Calculated properties

When the (11-20) surface of Sn2GeSi [R3m] (6.4 Å film, hydrogen-capped) is calculated with r2SCAN+D3(BJ), the conduction band minimum below the vacuum level is 3.3 eV.
We ran GGA-PBEsol on SnGe(11-20) [No. 166] (6.6 Å film, hydrogen-capped) and found that its conduction band minimum below the vacuum level is 3.8 eV.
When AlGa2As3(010) [No. 8] (18.1 Å film) is calculated with GGA-PBEsol, the conduction band minimum below the vacuum level is 4.2 eV.
We ran RPBE on the (11-20) surface of MgCd2Te3 [P3m1] (7.0 Å film) and found that its conduction band minimum below the vacuum level is 3.5 eV.
We ran GGA-PBEsol on Sb4Se3Te3(010) [No. 12] (6.2 Å film) and found that its conduction band minimum below the vacuum level is 4.7 eV.
When a sheet of BiSbS2I2 [No. 26] (2 layers) is calculated with HSE, the conduction band minimum below the vacuum level is 4.5 eV.
When a sheet of chromium sulfide bromide [No. 59] (2 layers) is calculated with SCAN, the conduction band minimum below the vacuum level is 5.2 eV.
We ran PBE+D3(BJ) on the (100) surface of K4OI2 [I4/mmm] (8.0 Å film) and found that its conduction band minimum below the vacuum level is 1.4 eV.